DFT results

[DFT (r2SCAN)] LaNbSi3(11-20) surface in P63/mmc, 9.3 Å film: specific surface energy = 1.69 J/m2